First-principles data

W2Mo3C5 (P-6m2) by MACE-MPA-0 (machine-learned potential) -> bulk modulus 415 GPa